Calculated properties

- ThCu2Si2 in I4/mmm, No. 139, (103)-oriented surface: RPBE ΔE_N (RPBE) -1.02 eV
- Hg2(SO3)(SO4) in Pm, No. 6: DFT-r2SCAN calculated density 6.35 g/cm^3, atomisation energy per atom 3.44 eV/atom
- Na3YBr6 (sodium yttrium bromide) in P-31c, No. 163: r2SCAN+rVV10 calculated density 3.49 g/cm^3, energy relative to the most stable decomposition products 7 meV atom⁻¹, atomisation energy per atom 3.59 eV/atom
- AcIn in Pm-3m, No. 221: r2SCAN+rVV10 magnetic moment 0.00 Bohr magnetons per atom